* MoSSe, free-standing 2D crystal, +3.6% uniaxial strain along a shortest lattice vector, other dimensions held: GLLB-SC theoretical smallest direct gap 1.841 eV
* Na2SO (space group P31m, trigonal): mBJ theoretical smallest direct gap 3.908 eV